Calculated properties

According to SG4, Sn₃Zr₂S₄Se₆ (P3m1, #156) has a calculated electronic band gap of 0.26 eV.

At the PBEsol+SOC level, CoGdGe₃ (I4mm, #107) shows a net magnetization of 1.36 μB/atom.

According to MACE-MPA-0 (machine-learned potential), SrNb2O6 (Pbcn) has a softest optical mode frequency at q = 0 (negative if unstable) of 55.15 1/cm.

At the MACE-MPA-0 (machine-learned potential) level, TlPd₂La₂ (P4/mbm, #127) (at 4.5 GPa) shows a volume of 23.9 Å^3/atom.

According to GAM, Ni₆HfGe₆ (P6/mmm, #191) (+0.75% biaxial strain in the (0001) plane) has a volume of 13.3 Å^3/atom.

According to r²SCAN, Al₇Cu₂Pt₅ (Cmmm, #65) has an electronic density of states near the Fermi level (within about 0.4 eV) of 0.229 states/eV per atom.

At the HSE06+D3 level, C₈H₁₂N₄ (P-1, #2) (-1.2% uniaxial strain along [001]) shows a first-shell C bond distance (max.) of 1.528 Å.

At the GGA-PBEsol level, W2Co3Cu (R-3m) shows an electronic density of states near the Fermi level (within about 0.2 eV) of 1.304 states/eV per atom, a DOS spin polarization near EF of -12.57 %, a Hill shear modulus of 142.4 GPa, an E_VRH of 367.9 GPa, a stiffness matrix element C11 of 508.6 GPa and a stiffness matrix element C12 of 201.5 GPa.

According to MS-PBEl, AlCuCo (Imma, #74) has an electronic density of states near the Fermi level (within about 0.2 eV) of 0.369 states/eV per atom, a DOS spin polarization near EF of 22.38 % and a largest local spin magnetic moment μ_spin of 1.143 μ_B.

According to HSE, CaNaSbCl₆ (P312, #149) has a theoretical density of 2.549 g cm⁻³, a mean nearest-neighbor separation of 2.698 Å, a unit cell dimension a of 6.940 Å, a cell parameter along the c axis of 6.209 Å and an avg. NN distance at the Na site (6 neighbors) of 2.922 Å.

At the PET-OMat-S (machine-learned potential) level, CuGe₂ (C2/m, #12) shows a formation energy per atom of 0.15 eV atom⁻¹.

According to r²SCAN, NbSn4S8Se2 (P3m1) (remark: doubtful: it includes the strain energy of another functional's geometry) has a formation energy per atom of -0.59 eV atom⁻¹.

At the SevenNet-l3i5+D3(BJ) (machine-learned potential) level, AlSiO3 (P-31m) (+2% uniaxial strain along [1-100], other dimensions held) shows an elastic strain energy of 4.463 meV/atom and an axial stress under uniaxial loading (tensile positive) of 6.358 GPa.

At the MACE-MPA-0 (machine-learned potential) level, Pt4Cd3Al (I4/mmm) shows a volume of 16.8 Å^3/atom.

At the GGA-PBEsol level, MnAlBSnO₆ (R3, #146) shows a largest local spin magnetic moment μ_spin of 4.285 μ_B.

According to r²SCAN, Zn₃Cd₃Se₅Te (P3m1, #156) (+0.8% biaxial strain in the (0001) plane) has a volume of 27.0 Å^3/atom.